Simulation summary

When YBi2PuO8 in C2/m is calculated with r²SCAN, the total magnetic moment per atom is 0.00 μB per atom.

We ran r²SCAN on K4NpTa3O12 in Im-3m and found that its total magnetic moment per atom is 0.10 μB per atom.

We ran r2SCAN+U+rVV10 on Ti3SCl7 in P3 and found that its total magnetic moment per atom is 0.27 μB per atom.

When YbYCl6 in C2 is calculated with r2SCAN+rVV10, the total magnetic moment per atom is 0.00 μB per atom.

When La4AgIn in P4/mmm is calculated with r²SCAN, the total magnetic moment per atom is 0.00 μB per atom.

When Ba2MnAlS5 in Cmc2_1 is calculated with r2SCAN+rVV10, the total magnetic moment per atom is 0.00 μB per atom.

When Ti2Pd3Pt in Cmmm is calculated with r²SCAN, the total magnetic moment per atom is 0.22 μB per atom.

When KMnO2 in P2_1/m is calculated with r2SCAN+U, the total magnetic moment per atom is 0.00 μB per atom.

We ran r²SCAN on V2MnCo in P4/mmm and found that its total magnetic moment per atom is 0.48 μB per atom.

When Ce(CO3)F in P-62c is calculated with r2SCAN+U, the total magnetic moment per atom is 0.17 μB per atom.

When Co2GaGe in P4/mmm is calculated with r²SCAN, the total magnetic moment per atom is 0.36 μB per atom.

We ran r2SCAN+U on Ba3TiMo2O9 in C2 and found that its total magnetic moment per atom is 0.00 μB per atom.

We ran r²SCAN on Y2Ni3AuGa4 in P-4m2 and found that its total magnetic moment per atom is 0.05 μB per atom.

We ran r2SCAN+rVV10 on TaNb2WTe8 in Imm2 and found that its total magnetic moment per atom is 0.00 μB per atom.

When FeRh3Ir12 in P4/mmm is calculated with r²SCAN, the total magnetic moment per atom is 0.00 μB per atom.

We ran r2SCAN+U on Rb3Ag2CoF9 in C2/m and found that its total magnetic moment per atom is 0.20 μB per atom.

When FeNiRh4 in Pmmm is calculated with r²SCAN, the total magnetic moment per atom is 0.06 μB per atom.

We ran r2SCAN+U on Zn3MnFe8O16 in P-4m2 and found that its total magnetic moment per atom is 0.00 μB per atom.

When Ca3Ni2Pd6Pt in R-3m is calculated with r²SCAN, the total magnetic moment per atom is 0.00 μB per atom.

When Mn2Pd8Te in Immm is calculated with r²SCAN, the total magnetic moment per atom is 0.00 μB per atom.

When LiCr2O4 in Fd-3m is calculated with r2SCAN+U, the total magnetic moment per atom is 0.71 μB per atom.

When CrNi5 in P-62m is calculated with r²SCAN, the total magnetic moment per atom is 0.92 μB per atom.

When C14H26Mo2N3NaO17 in P1 is calculated with r2SCAN+U+rVV10, the total magnetic moment per atom is 0.00 μB per atom.

When NaPb2PuCl8 in P2/m is calculated with r2SCAN+U, the total magnetic moment per atom is 0.42 μB per atom.